Simulation summary

Calculations on 1T-hafnium disulphide with PET-OMat-S+D3(BJ) (machine-learned potential) yield a lowest optical phonon at the zone centre (negative if imaginary) of 140.9 cm⁻¹.